Calculations on gaseous MoH2F2⁻ (quartet, anion of: difluorodihydridomolybdenum) with PBE0-D3(BJ)//ωB97X-D3(BJ) (remark: a ground state's spin is unsure) yield a ΔE_elec (doublet − quartet) of 0.24 eV.